DFT results

MnPtTe2 [Pmma, orthorhombic] / DFT-PBEsol / lattice parameter along the a axis: 5.515 angstrom / lattice parameter b: 4.130 angstrom / cell length c: 7.238 angstrom / volumetric mass density: 10.18 g/cc / mean nearest-neighbor separation: 2.735 angstrom / avg. distance from Te to its 6 NNs: 2.767 angstrom
FeI2, 2D sheet, bilayer, parallel stacking, I over I / rev-vdW-DF2 / lattice parameter along the a axis: 3.955 angstrom / mean nearest-neighbor separation: 2.802 angstrom / distance between the outermost atomic planes: 10.60 angstrom / vertical separation of the two layer centers: 7.349 angstrom